{"compound": "N2H4 adsorbed on Mo(110) precovered with 1.1 C6H6 per nm²", "system": "1.75 nm² cell", "method": "rev-vdW-DF2", "remark": "this method missed its lab check on clean surfaces", "adsorption energy ΔE_ads (exothermic negative) [eV]": -1.51}
{"compound": "zircon (ZrSiO4)", "system": "Na_Zr", "method": "HSE06 hybrid DFT", "remark": "the host's gap may be too narrow", "transition level (+/−) above E_v [eV]": 1.01, "transition level (+/−) below E_c [eV]": 5.45, "transition level (−/3−) above E_v [eV]": 1.54, "transition level (−/3−) below E_c [eV]": 4.91}
{"compound": "amorphous In-Ga-Zn oxide (In:Ga:Zn = 3:2:1)", "system": "In atom (bonded to 5 O at 2.07 to 2.30 Å), defect-free, quenched sample 6", "method": "LAK on r2SCAN geometries", "remark": "such values missed their lab check, which had only other elements; a learned potential made the glass", "¹¹⁵In nuclear quadrupole coupling constant (C_Q) [MHz]": 226}
{"compound": "Si dangling bond with three N back-bonds plus an added Br atom near the interface between Si3N4 and the polar faces of GaN", "system": "1.0 Å into amorphous Si3N4 from interface 2 (N face, (000-1), of GaN)", "method": "HSE06 hybrid DFT", "remark": "one site in one model; the defect moves or rebonds away from this site; this method missed its lab check", "isotropic 14N hyperfine parameter at the most spin-polarized atom in charge state +1 [MHz]": 48.9}
{"compound": "monolayer of SnS-type Ge2SSe whose upper sublayer holds Ge and S and whose lower sublayer holds Ge and Se", "system": "coherent switching, fixed cell", "method": "r2SCAN meta-GGA", "remark": "not checked against measurements; the gap closes away from the polar form, so it's sensitive to the k-mesh", "switching barrier E_b [meV per 4-atom cell]": 689.68}
{"compound": "near-interface V_Ga, fully strained (pseudomorphic) In0.5Ga0.5As on InP(001)", "system": "depth 2.3 Å in In0.5Ga0.5As from interface 1, 4 As nearest neighbours", "method": "TASK", "remark": "one site in one model; a metastable level in HSE06; the defect moves or rebonds away from this site; not converged with the cell's size; the same calculation in HSE06 missed its lab check", "defect transition level (+1/0) above E_V of In0.5Ga0.5As [eV]": 0.55, "defect transition level (0/-1) above E_V of In0.5Ga0.5As [eV]": 0.75}
{"compound": "Si(111):H", "system": "reaction GeH3SiH3(g) + H* → GeH3* + SiH4(g) (exchange with a surface group; the molecule's Ge atom gives one of its own H atoms to the leaving group, and takes the surface's) at a surface Si atom, slab area 1.15 nm² per cell", "method": "r2SCAN+rVV10", "Δμ_⊥ per cell after the step vs. the surface before it (positive outward, any gas product removed) [e Å]": -0.01}
{"compound": "wurtzite AlN", "system": "C_N–Sc_Al center, 0 charge state, S = 1/2, near-C3v symmetry", "method": "PBEsol on HSE06 geometries", "total spin population on the Al atoms [electrons]": 0.05, "total spin population on the C atoms [electrons]": 0.62, "total spin population on the N atoms [electrons]": 0.20, "total spin population on the Sc atoms [electrons]": 0.13}
{"compound": "borophosphosilicate glass with three B and two P to 14 Si (modelled as Si28B6P4O75)", "system": "reaction P=O + HCl → P(Cl)-OH of one molecule with one P=O bond, at one 1.45 Å bond picked as typical, with the attacked P bonded to O at 1.45, O at 1.56, O at 1.56 and O at 1.58 Å, and the double bond's O to 1 P, before the molecule comes", "method": "r2SCAN+rVV10", "remark": "the glass is a bond-switching model", "Bader charge on P at the site of attack [e]": 3.77, "partial charge on the double bond's oxygen from Bader analysis [e]": -1.47}
{"compound": "Pd(111) with 1.0×10¹⁴ Cl/cm² on its terrace", "system": "etch step *PdCl + *Cl → PdCl2(g) (the Pd is an adatom, and takes Cl from the terrace), 1.05 nm^2 surface supercell", "method": "RPBE//r2SCAN+rVV10", "remark": "not checked against measurements; its electronic state is in doubt; the open-shell product is less sure", "overall reaction energy to the desorbed products [eV]": 2.05, "desorption energy (E_des) of the gas-phase product [eV]": 2.45}
{"compound": "C", "space_group": "Fd-3m", "system": "Be on C's site next to Mg on C's site, charge 0, spin 1, about C3v symmetry, nucleus: C with 4 C at 1.53 to 1.54 Å, 2.39 Å from the atom with the most spin, mean of 6 alike", "method": "r2SCAN on HSE06 geometries", "net unpaired spin inside the atomic Voronoi polyhedron [electrons]": 0.035}
{"compound": "reactant complex (RC) of WOF4 + CH3CH(CH3)OH → WO(CH3CH(CH3)O)F3 + HF, a gas-phase protolysis", "system": "spin-zero state", "method": "ωB97M-V//ωB97X-D3(BJ)", "remark": "not checked against measurements", "ΔH(298 K) relative to separated reactants [kJ mol⁻¹]": -94.3}